DFT results

We ran PBE on Mn1 Ni1 O6 Ti2 in #146 and found that its lattice constant a is 5.097 Å and its lattice constant c is 14.03 Å.
We ran PBEsol on hafnium nitride in #71 and found that its lattice constant a is 3.175 Å, its lattice constant b is 3.176 Å, its lattice constant c is 4.488 Å, its density is 14.12 g/cm³, its mean distance to the nearest neighbour is 2.244 Å and its mean distance from N to its 6 nearest neighbours is 2.245 Å. When HfN (cubic, Fm-3m) is measured, the density is 13.94 g/cm³ (theoretical (X-ray) density).
When As substituting for Te in TaTeF2 in P4/mmm (1 in 8) is calculated with PBEsol, the lattice constant a is 4.048 Å, the lattice constant c is 5.294 Å, the mean distance from the doped site to its 2 nearest neighbours is 2.462 Å and the change in volume per atom is -0.985 %.
We ran PBE on Fe(Ni) in nickel(II) oxide in #166 (sublattice concentration 1/14) and found that its lattice constant a is 2.973 Å, its lattice constant c is 7.263 Å, its mean distance from the doped site to its 6 nearest neighbours is 2.108 Å and its change in volume per atom is 0.686 %.